Calculated properties

Formula, Theory, Remark, Thermodynamic energy threshold E_thr at 0 K [eV]
reaction MnI(CO)4(g) + e⁻ → MnI(CO)3⁻(g) + CO⁺(g) + e⁻, B2GP-PLYP-D3(BJ)//ωB97X-D3(BJ), not checked against measurements; the double hybrid and the other functionals disagree; spin-contaminated, 13.85